Calculated properties

When a Zn atom (bonded to 4 O at 1.89 to 2.24 Å) in amorphous In-Zn oxide (In:Zn = 1:5) (defect-free, quenched sample 4) is calculated with r2SCAN with semicore states (remark: such values missed their lab check; a learned potential made the glass), the ⁶⁷Zn NMR quadrupolar coupling parameter C_Q is 32.0 MHz.
We ran LAK on r2SCAN geometries on a Zn atom (neighbours O at 1.97, 1.98 and 2.06 Å; H at 1.62 Å; nearest metal Ga at 3.02 Å; 1.62 Å from the defect) at interstitial H (charge -1; as H on metal; nearest metals Zn at 1.6 Å, Zn at 1.7 Å, Ga at 3.2 Å, Ga at 3.2 Å and Ga at 3.5 Å) in a-Ga-Zn-O (cation ratio Ga:Zn = 1:1) (remark: such values missed their lab check; a learned potential made the glass; usually not the lowest form at this charge; includes a lasting rearrangement of the glass) and found that its ⁶⁷Zn NMR quadrupolar coupling parameter C_Q is -23.0 MHz and its electric-field-gradient (EFG) asymmetry η is 0.66.